First-principles data

RbAuO (I4/mmm)
functional: PBEsol
E_f: -0.83 eV/atom

Zr₄PtSi (101) (P4/mcc), 6.2 Å film
functional: HSE06
remark: doubtful: it includes the strain energy of another functional's geometry
surface energy: 1.92 J m⁻²

Li₃SbNi₂O₆ (010) (C2/m), 4.5 Å film
functional: LDA+U
ionisation energy: 5.30 eV

rhombohedral In₂O₃ (112̄0), 8.3 Å film
functional: r2SCAN+rVV10
surface energy: 1.72 J m⁻²

SrPdP (100) (I4₁md), 8.4 Å film
functional: HSE06
work function: 3.27 eV

Y₃CBi (101̄0) (P6₃/mmc), 17.5 Å film
functional: HSE06
remark: doubtful: it includes the strain energy of another functional's geometry
surface energy: 0.49 J m⁻²

MgZn₂N₂ (101̄1) (P3̄m1), 5.1 Å film
functional: HSEsol
theoretical smallest direct gap: 1.217 eV

Sc₆RuGa₂ (101̄0) (P6̄2m), 6.6 Å film
functional: LDA
remark: doubtful: it includes the strain energy of another functional's geometry
surface energy: 1.56 J m⁻²

alpha′-Ag3In (Pm-3m)
functional: PBEsol+SOC
remark: doubtful
density of states N(E) averaged over approximately E_F ± 0.4 eV: 0.326 states/eV per atom

Sc₂Ga₃AlN₆ (C2/m)
functional: PBEsol
CBM effective mass: 0.57 m₀

Sb₆S₃Se₂Te₄ (Cm)
functional: PET-OMAD-S+D3(BJ) (machine-learned potential)
remark: without LO-TO splitting
ω_max(Γ): 247 1/cm

CrIr₅ (Cmmm)
functional: HISS
density of states N(E) averaged over approximately E_F ± 0.4 eV: 0.516 states/eV per atom
electron spin polarization in an energy window around E_F: 30.64 %
largest local spin magnetic moment μ_spin: 3.085 μ_B

CoAu₈ (100) (I4/mmm), 4.3 Å film
functional: PBEsol
remark: not the ground state; doubtful
density of states N(E) averaged over approximately E_F ± 0.2 eV: 0.670 states/eV per atom
electron spin polarization in an energy window around E_F: -48.00 %
largest local spin magnetic moment μ_spin: 1.993 μ_B

ζ-Nb₂O₅, Ni replacing Nb (Ni_Nb), 1 in 8
functional: r²SCAN
substitution energy E_sub: 10.05 eV

Ti₂TaNi₂Al₅ (P4/mbm)
functional: PBEsol
K_0: 147 GPa

WPt₄ (110) (I4/m), 8.8 Å film
functional: EAM (force field)
surface energy: 2.26 J m⁻²